Ga3 In2 P3 S3 (space group Pm); DD-RSH-CAM; calculated largest energy gap near the Fermi level: 2.415 eV; calculated energy of the lowest unoccupied state relative to the highest occupied state: 2.415 eV